{"formula": "Ti2WRh", "case": "(110) film, about 9 Å thick, with Cr for the outermost Ti", "xc": "DFT (PBEsol)", "E_vac − EF [eV]": 4.8}
{"formula": "perovskite CaIrO3(001) slab", "case": "10.5 Å thick film", "xc": "DFT (r2SCAN)", "E_vac − EF [eV]": 4.6}